Simulation summary

Compound; Symmetry; Case; Theory; Remark; Result; experiment
In2Ga2SSe3; P3m1; -; r2SCAN+D3(BJ); doubtful: it includes the strain energy of another functional's geometry; formation energy -0.66 eV per atom; -
K₂NiF₄ (potassium tetrafluoronickelate(II)); Fmmm; neutral H at an interstitial site (Hᵢ), supercell of 28 atoms; PBEsol; doubtful; "net spin moment of the cell 0.303 μB; largest spin moment on one atom 1.553 μB"; -
Sn₃GeSi₄C₈; R3m; -; PBEsol+D3; doubtful: it includes the strain energy of another functional's geometry; energy of mixing from SnSiC2 and GeSiC2 in the R3m structure 14.68 meV/atom; -
W₂CO; P3m1; (112̄0)-oriented surface, 8.8 Å thick film; PBE; doubtful: it includes the strain energy of another functional's geometry; surface energy 0.55 J/m²; -
In6Te3Se2S; Cm; sheet, 1 layer; r²SCAN; doubtful; ionization potential 5.47 eV; -
beta-silicon nitride; P6₃/m; -; PBEsol+D3(BJ); -; "computed widest gap near the Fermi level 4.173 eV; computed gap between filled and empty levels 4.173 eV"; Si3N4 (amorphous): band gap = 5.0 eV (stoichiometric)
Al₂PN; P4̄m2; -; PBE; doubtful: it includes the strain energy of another functional's geometry; energy of mixing from AlN and AlP in the F-43m structure 282.5 meV/atom; -
In₃Ga₂AlN₆; P3m1; neutral vacancy on the In sublattice (V_In) (site 1 of 3), supercell of 36 atoms; LAK; -; "net spin moment of the cell 3 μB; largest spin moment on one atom 0.553 μB"; -
tetragonal LaC2; I4/mmm; (100) surface, 7.8 Å film; PBEsol; -; surface energy 1.17 J/m²; -
MnFe₂; Fmmm; -; PBEsol; -; "density of states within about 0.2 eV of the Fermi level 1.193 states/eV per atom; mean Fermi velocity 3.037 10⁵ m/s; spin polarisation near the Fermi level 42.69 %; largest spin moment on one atom 2.037 μB"; -
ordered CdSe₀.₂₅S₀.₇₅; P4̄3m; -; r²SCAN; -; elastic Debye temperature 206.8 K; -
Si₅C₃Ge₂; Cm; Ga dopant on a Si site (Ga_Si) (site 2 of 5), sublattice concentration 1/15; PBE; -; density of states within about 0.4 eV of the Fermi level 0.175 states/eV per atom; -
zinc-blende aluminum arsenide; F4̄3m; (110)-oriented surface, 6.0 Å thick film; PBEsol; -; electron affinity 5.05 eV; AlAs (F-43m): electron affinity = 3.5 eV (300 K)
BiNb2Ge2Sb; P4mm; -; PBEsol; -; volume 19.2 Å³ per atom; -
HfZr₂N₃; P3̄m1; (101̄0)-oriented surface, 5.5 Å thick film; PBEsol; -; surface energy 2.87 J/m²; -
YTi₃O₆; R3; -; PBE; -; formation energy -2.96 eV per atom; -
Co₂PBr; P6̄m2; -; PBE; doubtful; density of states within about 0.2 eV of the Fermi level 0.499 states/eV per atom; -
Cu3NbSe3S; R3m; neutral Nb vacancy, 32-atom cell; PBE; -; "mean outward shift of the defect site's first shell of neighbours -0.143 Å; largest shift of a host atom 0.176 Å"; -
Cu (copper); Fm3̄m; (111)-oriented surface, 10.5 Å thick film; PBEsol+D3; doubtful: it includes the strain energy of another functional's geometry; surface energy 2.53 J/m²; Cu (Fm-3m): mean surface energy = 1.67 J/m²
Hf₈C₅; R3̄m; -; SevenNet-l3i5 (machine-learned potential); -; formation energy -0.82 eV per atom; -
InGa₃GeO₈; P1; neutral vacancy on the O sublattice (V_O) (site 2 of 8), vs. pure elements, 26 atoms/cell; LDA; -; formation energy 4.75 eV; -
Ge₆SiC; P3m1; (112̄0)-oriented surface, 5.8 Å thick film; PBE; -; density of states within about 0.2 eV of the Fermi level 0.401 states/eV per atom; -
Ru₂Ni₂SiGe; P3m1; (112̄0)-oriented surface, 8.2 Å thick film; PBE; -; work function 4.78 eV; -
LiNH₂O₃; P2₁/c; nanosheet, 1L; r²SCAN; -; electron affinity 3.63 eV; -